Simulation summary

TiRuO4 (I41md) / MACE-MPA-0 (machine-learned potential) / volume: 10.8 Å³ per atom